Computed values

Compound  Space group  Theory  Constant-volume specific heat (Cv, 298 K) [J g⁻¹ K⁻¹]
Ca2TiSnSi2O10  P-1  DFT (r2SCAN)  0.602
monoclinic antimony triselenide  C2/m  r2SCAN+rVV10  0.252
monoclinic CaHPO3·H2O  P2_1/c  r2SCAN+rVV10  0.898
tetragonal Ag2 Ge1 Mg1 Se4  I-4  r2SCAN+rVV10  0.300
monoclinic B8 O1  Pm  DFT (r2SCAN)  0.904
Bi2ZnF12  P-1  r2SCAN+rVV10  0.443
monoclinic C2 Cl2 O4 Pb2  C2/m  DFT (r2SCAN)  0.318
hexagonal Cu1 S7 Sn1 Y3  P6_3  DFT (r2SCAN)  0.406
tetragonal Cu2 O2 Se2 Sr2 Zn1  I4/mmm  DFT (r2SCAN)  0.372
x-C2S  P2_1/c  DFT (r2SCAN)  0.728
ZnGaON  Pmc21  DFT (r2SCAN)  0.456
trigonal Ba1 Cd2 P2  P-3m1  r2SCAN+rVV10  0.278
MgCd4Te5  R3m  r2SCAN+rVV10  0.217
tetragonal Bi2 Fe1 Hf2 Ni1  I-42d  DFT (r2SCAN)  0.160
tetragonal Ca1 Cr2 O8 Sr1  I-4m2  DFT (r2SCAN)  0.611
Ca4Bi2O9  P-3c1  DFT (r2SCAN)  0.420
tetragonal Au2 F8 Sr1  I422  DFT (r2SCAN)  0.366
orthorhombic Cd1 Mg2 Se5 Zn2  Imm2  r2SCAN+rVV10  0.341
KZnSb  P63/mmc  r2SCAN+rVV10  0.320
K2AuSb  Cmcm  r2SCAN+rVV10  0.246
Sc(NH3)Br3  P-1  r2SCAN+rVV10  0.449
M-yttrium tantalate  -  DFT (r2SCAN)  0.339
LiAuF4  C2/c  DFT (r2SCAN)  0.439
Cu3VTe3S  R3m  DFT (r2SCAN)  0.284
orthorhombic Ag1 S4 Sc1 Sn1  Imma  DFT (r2SCAN)  0.400
orthorhombic Al2 Ba3 N4  Pnna  DFT (r2SCAN)  0.342
triclinic O9 P2 Ti2  P-1  DFT (r2SCAN)  0.693
monoclinic Ba4 Ge1 I4  C2/m  r2SCAN+rVV10  0.196
monoclinic mercury(I) sulfate  P2/c  r2SCAN+rVV10  0.253
orthorhombic NH4F·NH3  Pca2_1  r2SCAN+rVV10  1.86
monoclinic Cu1 Sb1 Se3 Sr1  P2_1/m  r2SCAN+rVV10  0.285
monoclinic F1 La2 N1 Se1  C2/m  DFT (r2SCAN)  0.288